First-principles data

[HSE06 hybrid DFT] SnAu2Sr2 in C2/m: density of states within about 0.4 eV of the Fermi level = 0.228 states/eV per atom
[GGA-PBEsol] Zn2Ni3W in P4/mmm, (101) slab, 5.1 Å slab: surface energy = 2.4 J/m²
[r2SCAN+SOC] Ga2Pt2SrBa in P-3m1, (11-20) slab, 8.7 Å slab (remark: doubtful: it includes the strain energy of another functional's geometry): surface energy = 0.8 J/m²
[SOGGA] Rh2PdZn3 in P4/mmm, (101) surface, 11.3 Å film (remark: doubtful: it includes the strain energy of another functional's geometry): surface energy = 2.3 J/m²
[HISS] HfZr2Ru3 in P-3m1: calculated band gap = 0.0 eV
[r2SCAN meta-GGA] Cu2Au3 in C2/m, (001) slab, 13.4 Å slab: density of states within about 0.2 eV of the Fermi level = 0.293 states/eV per atom
[DFT-LDA] NiCa6As2 in P-62m, neutral Ni-on-As antisite defect, 27-atom supercell, referenced to the pure elements (remark: doubtful: it includes the strain energy of another functional's geometry): formation energy = 3.5 eV
[OFR2] ZnIr2V in P4/mmm, (110) slab, 9.9 Å slab: work function = 5.0 eV